Computed values

At the DD-RSH-CAM level, Mo$_{i}$ in MgZnO$_{2}$ (No. 26) (atomically ordered alloy) (remark: a lower state may be missing; the guest may have taken a host atom's site; this method missed its lab check on levels) shows a zero phonon line (hole capture at charge +3) of 2.89 eV, a relaxation energy (hole capture at charge +3) of 1.66 eV, an emission peak if radiative (hole capture at charge +3) of 1.23 eV and an emission width at 300 K (hole capture at charge +3) of 0.85 eV. At the PBEsol with a finer k-mesh on r²SCAN+rVV10 geometries level, a shorted capacitor of polar (Pca21) ZrO2 (001) between W(110) electrodes (8 cation planes thick, bcc W strained to fit the film, abrupt single-domain model, polarization counted from cubic fluorite, with 1/2 F added for each outermost cation at its top interface) (remark: not checked against measurements) shows an energy difference between the polarities (polarized up minus down) of -0.08 J/m². According to HSE06 on r²SCAN geometries, a Zn atom (bonded to 4 O; 3.90 Å from the defect) at an O vacancy (charge 0; the missing O was bonded to 1 In and 2 Zn; nearest metals Zn at 1.6 Å, Zn at 1.6 Å, In at 1.9 Å, Zn at 3.3 Å and Zn at 3.4 Å) in indium zinc oxide (amorphous, 1 In per 2 Zn) (remark: such values missed their lab check; a learned potential made the glass) has a quadrupole coupling C_Q of ⁶⁷Zn of -7.0 MHz. At the r2SCAN meta-GGA level, a Zn atom (bonded to 4 O; 3.50 Å from the defect) at interstitial H (charge -1; as a hydroxyl; nearest metals Zn at 2.4 Å, Ga at 2.4 Å, Zn at 2.5 Å, Zn at 2.6 Å and Ga at 2.6 Å) in amorphous In-Ga-Zn oxide (In:Ga:Zn = 1:3:6) (remark: not checked against measurements; a learned potential made the glass; metals trap two of the electrons, and in HSE06 such forms are almost never as stable as charge +1; includes a lasting rearrangement of the glass; without the cell's charged background, about 0.2 eV higher per unit of positive charge; with the core hole its sign may differ) shows an initial-state Zn 1s binding-energy shift (relative to its element's mean in the defect-free film) of 0.08 eV and an initial-state Zn 1s binding-energy shift (relative to the same atom without the defect) of -0.17 eV.